Calculated properties

Task: estimate the DFT (r2SCAN) result for a (110) film of Ir2Co (about 9 Å thick ({100} on the underlying cubic axes)).
Answer: net magnetization 0.75 μB/atom

Task: estimate the BEEF-vdW result for the (100) face of tetragonal Pt₄Zn₃Ga in I4/mmm (film 10.0 angstroms in thickness).
Answer: WF 4.91 eV

Q: What does r2SCAN+D3(BJ) give for a freestanding sheet of monoclinic VPt₃S₂Se₆ in Pm (N = 2 layers)?
A: The largest on-site spin moment is 1.382 μ_B.

Task: estimate the DFT (r2SCAN) result for an Ag-on-Co substitution in hexagonal TiCoSi in P6̄2m (1-in-9 replacement).
Answer: density of states within about 0.4 eV of the Fermi energy 0.643 states/eV per atom

Q: What does SCAN+rVV10 give for the (100) face of orthorhombic K₂PtSb₂ in Cmcm (film 13.8 angstroms in thickness) (remark: doubtful: it includes the strain energy of another functional's geometry)?
A: The E_surf is 0.24 J m-2.

Task: estimate the r2SCAN+SOC result for Ba2CuZn7 in P-4m2.
Answer: formation energy from the elements -0.16 eV per atom

Q: What does DFT (r2SCAN) give for the (110) face of cubic Cs₂AgIrCl₆ in Fm3̄m (film 14.2 angstroms in thickness)?
A: The EA is 4.99 eV.

Q: What does DFT (PBEsol) give for CsRbC2O2 in Cmcm?
A: The formation energy from the elements is -0.87 eV per atom.

Task: estimate the hybrid DFT (HSE06) result for orthorhombic BaCa₃Ge₂ in Pmc2₁.
Answer: calculated VBM–CBM gap 0.69 eV

Task: estimate the HSE06+D3(BJ) result for a freestanding sheet of rhombohedral HfTe₂ in R3̄m (N = 3 layers).
Answer: calculated VBM–CBM gap 0.00 eV

Q: What does DFT (r2SCAN) give for a neutral vacancy on the In sublattice (site 2 of 2) in tetragonal PtPd₁₂In₃ in P4/mmm (calculated in a cell of 32 atoms)?
A: The mean radial displacement of the defect's first coordination shell (positive outward) is -0.046 angstrom and the largest host-atom relaxation distance is 0.099 angstrom.

Task: estimate the MACE-MPA-0 (machine-learned potential) result for tetragonal CaScSb in I4/mmm.
Answer: formation energy from the elements -0.83 eV per atom

Q: What does DFT-LDA give for the (001) surface of Ba2IrO4 in I4/mmm (6.6 Å film)?
A: The WF is 2.43 eV.

Task: estimate the DFT (PBEsol) result for UAuSb2 in P4/nmm.
Answer: density of states within about 0.4 eV of the Fermi energy 1.653 states/eV per atom and largest on-site spin moment 2.131 μ_B

Q: What does HISS give for the (112̄0) face of trigonal CaYCu₂Ge₂ in P3̄m1 (film 6.3 angstroms in thickness)?
A: The density of states within about 0.2 eV of the Fermi energy is 0.508 states/eV per atom.

Task: estimate the DFT (r2SCAN) result for Y substituting for Zr in HfZrCu2Sn4 in P4mm (1 in 4).
Answer: substitution energy E_sub -0.52 eV

Task: estimate the hybrid DFT (HSE06) result for monoclinic Ag₃PtAlGa in Pm.
Answer: calculated VBM–CBM gap 0.00 eV

Q: What does MS-PBEl give for a Ge-on-Ga substitution (next to 3 As and 1 P) in tetragonal Ga₈PAs₇ in I4̄2m (1-in-16 replacement) (remark: doubtful: it includes the strain energy of another functional's geometry)?
A: The substitution energy E_sub is 1.35 eV.

Q: What does DFT (r2SCAN) give for the (110) surface of La3Ag4Sn2Ge2 in C2/m (6.5 Å film)?
A: The avg. NN distance r_NN is 2.799 angstrom, the slab thickness between the outermost nuclei is 4.782 angstrom and the shortest nearest-neighbor distance is 2.577 angstrom.

Q: What does hybrid DFT (HSE06) give for the (11-20) surface of Rb4KH5 in R-3m (6.2 Å film)?
A: The E_surf is 0.28 J m-2.

Q: What does DFT (PBEsol) give for a neutral V-on-Cr antisite (14-fold site) in V2Cr3 in I4/mmm (25-atom cell, V-rich)?
A: The E_f is -0.08 eV.

Q: What does DFT (PBEsol) give for rhombohedral HgIn₄As₄Se in R3m?
A: The volume is 28.3 Å^3/atom.

Q: What does hybrid DFT (HSE06) give for a film with its surfaces parallel to the (001) planes of SrNi₂In₂ (≈10-Å-thick layer with the outermost In substituted by Al, indices in the ordered crystal's lattice basis)?
A: The calculated VBM–CBM gap is 0.00 eV.

Task: estimate the hybrid DFT (HSE06) result for Pt substituting for Si in Ba3SiO5 in I4/mcm (1 in 4).
Answer: calculated largest E_g near the Fermi energy 1.823 eV, calculated energy of the lowest unoccupied state relative to the highest occupied state 1.576 eV, total spin magnetic moment of the cell 2 μ_B and largest on-site spin moment 0.848 μ_B